DFT results

PBEsol predicts that FeCo<sub>2</sub>Pt<sub>4</sub>Ni (space group P2/m) (-1% biaxial strain parallel to (100)) has a density of states N(E) averaged over approximately E<sub>F</sub> ± 0.2 eV of 1.134 states/eV per atom, a spin polarization ratio near the Fermi energy of -55.03 %, a highest spin magnetic moment among all atomic sites of 2.835 μ_B, a strain energy per atom of 3.521 meV atom⁻¹ and an average in-plane normal stress (+ tensile, − compressive) of -4.362 GPa. HISS predicts that YScNb3C4 (space group Cm) has a density of states N(E) averaged over approximately E<sub>F</sub> ± 0.2 eV of 0.240 states/eV per atom. vdW-DF2 predicts that Ca<sub>2</sub>IrAlO<sub>6</sub> (space group C2/m) has a density of states N(E) averaged over approximately E<sub>F</sub> ± 0.2 eV of 0.579 states/eV per atom, a spin polarization ratio near the Fermi energy of -10.93 % and a highest spin magnetic moment among all atomic sites of 0.464 μ_B. WC predicts that SnTi3C2Se2 (space group P3m1) has a density of states N(E) averaged over approximately E<sub>F</sub> ± 0.2 eV of 0.395 states/eV per atom. PBEsol predicts that SrScFe<sub>4</sub>Ge<sub>4</sub> (space group C2/m) has a density of states N(E) averaged over approximately E<sub>F</sub> ± 0.2 eV of 0.981 states/eV per atom, a spin polarization ratio near the Fermi energy of -52.47 % and a highest spin magnetic moment among all atomic sites of 1.220 μ_B. LDA+SOC predicts that UNi<sub>4</sub>Al (space group F-43m) has a density of states N(E) averaged over approximately E<sub>F</sub> ± 0.2 eV of 1.286 states/eV per atom. HSE06 gives Y4LuP5 (yttrium lutetium phosphide) (space group I4/m) (+3% biaxial strain in (001), no Poisson relaxation) a density of states N(E) averaged over approximately E<sub>F</sub> ± 0.2 eV of 0.034 states/eV per atom. PBEsol predicts that NiGe (nickel germanide) (space group P2<sub>1</sub>3) (uniaxial strain ∥ [111]: -2%) (remark: doubtful: the average over energy may be far from the value at the Fermi level itself, and can even change the other way) has a density of states N(E) averaged over approximately E<sub>F</sub> ± 0.2 eV of 0.409 states/eV per atom. r2SCAN gives MgAuSb (space group F-43m) (-1% biaxial strain parallel to (001)) a density of states N(E) averaged over approximately E<sub>F</sub> ± 0.2 eV of 0.137 states/eV per atom, a strain energy per atom of 1.382 meV atom⁻¹ and an average in-plane normal stress (+ tensile, − compressive) of -0.919 GPa. r2SCAN gives YZnSn (space group P63/mmc) a density of states N(E) averaged over approximately E<sub>F</sub> ± 0.2 eV of 0.437 states/eV per atom. WC gives RuCuAl<sub>2</sub> (space group P4/mmm) a density of states N(E) averaged over approximately E<sub>F</sub> ± 0.2 eV of 0.303 states/eV per atom, a mean Fermi velocity ⟨v<sub>F</sub>⟩ of 6.534 10⁵ m/s, a G<sub>Hill</sub> of 90.88 GPa, a Young's modulus E in the Hill approximation of 231.1 GPa, a second-order elastic constant C<sub>11</sub> of 260.5 GPa and a second-order elastic constant C<sub>12</sub> of 126.7 GPa. PBEsol gives CeCoNiAs2 (space group P4/nmm) (remark: doubtful) a density of states N(E) averaged over approximately E<sub>F</sub> ± 0.2 eV of 0.899 states/eV per atom.